Calculated properties

At the r²SCAN level, VNbSi4 (space group P2, monoclinic) shows a shear modulus μ of 153 GPa and a Young modulus of 358 GPa.
At the r²SCAN level, PtSbS (space group P213) shows a shear modulus μ of 39 GPa and a Young modulus of 105 GPa.
According to r2SCAN+rVV10, AlGaMgTe4 (space group I-4, tetragonal) has a shear modulus μ of 17 GPa and a Young modulus of 44 GPa.
At the r2SCAN+U level, double perovskite WCa3O6 shows a shear modulus μ of 70 GPa and a Young modulus of 178 GPa.
At the r²SCAN level, antiperovskite K3OBr shows a shear modulus μ of 14 GPa and a Young modulus of 36 GPa.
At the r²SCAN level, Ni4Cr (space group I4/m, tetragonal) shows a shear modulus μ of 101 GPa and a Young modulus of 260 GPa.
According to r²SCAN, CaSeO3 (space group P21, monoclinic) has a shear modulus μ of 15 GPa and a Young modulus of 37 GPa.
At the GGA-PBEsol level, TaO (space group Pm-3m, cubic) shows a shear modulus μ of 179.8 GPa and a Young modulus of 446 GPa.